HSE06@PBE predicts that a (10-10)-oriented surface of wurtzite cadmium telluride (No. 186) (4.0 Å thick film) has an ionization potential of 5.8 eV. Experimentally, CdTe (F-43m) has an ionisation energy of 5.8 eV.